First-principles data

compound & system & method & remark & κ_⊥ (static, perpendicular to c, fixed strain) & clamped static relative permittivity along the c axis \\
\hline
wurtzite-type GaN with magnesium substituted on 16.7% and tin on 16.7% of the cation sites & stress-free, one quasi-random Ga32Mg8Sn8N48 cell & HSE06 hybrid DFT & not checked against measurements & 9.77 & 10.93 \\
wurtzite-type AlN with calcium substituted on 25% and tin on 25% of the cation sites & stress-free, one quasi-random Al24Ca12Sn12N48 cell & DFT-LDA & the gap is narrow, which makes responses unsure & 10.81 & 12.79 \\
wurtzite-type ZnO with sodium substituted on 16.7% and boron on 16.7% of the cation sites & stress-free, one quasi-random Zn32Na8B8O48 cell & r2SCAN meta-GGA & not checked against measurements & 9.38 & 9.52 \\
Cd-substituted wurtzite ZnO (8.33% cation-site substitution) & (0001) film at +3% biaxial strain, one quasi-random Zn44Cd4O48 cell & DFT-LDA & not checked against measurements & 10.50 & 11.43 \\
wurtzite-type AlN with strontium substituted on 25% and germanium on 25% of the cation sites & stress-free, one quasi-random Al24Sr12Ge12N48 cell & DFT (PBEsol) & - & 11.70 & 13.67 \\
Fe-substituted wurtzite AlN (8.33% cation-site substitution) & stress-free, one quasi-random Al44Fe4N48 cell & DFT-LDA & the gap is narrow, which makes responses unsure & 8.80 & 10.45 \\